Computed values

DFT (r2SCAN) run on tetragonal In3Ni2Li3 (space group I-42d, No. 122), spin-unpolarized finished: density = 6.48 g/cm³, cohesive energy = 2.91 eV/atom, states at Fermi level = 0.37 per eV per atom
an independent-particle absorption spectrum (r2SCAN+rVV10, shifted to HSE06's gap) run on tetragonal RbBr3 (space group I4/mcm, No. 140), gap: HSE06, wavelength: 589, thickness: 500 finished: Abbe number = 3.2
hybrid DFT (HSE06) run on triclinic Sn2GaCsS6 (space group P1, No. 1) finished: calculated least direct gap = 3.12 eV
DFT (r2SCAN) run on Ca3Cu2O4Cl2 (space group I4/mmm) finished: density = 4.00 g/cm³, energy above competing phases = -5 meV/atom, cohesive energy = 4.77 eV/atom